Calculations on MoI₂* + H* → MoI* + HI* on Si-terminated tetragonal MoSi₂(112) with rev-vdW-DF2 (remark: this method missed its lab check; the saddle has no imaginary mode on a rigid slab; the top lies below the separated reactants or products) yield a barrier height from the separately adsorbed reactants of 1.90 eV.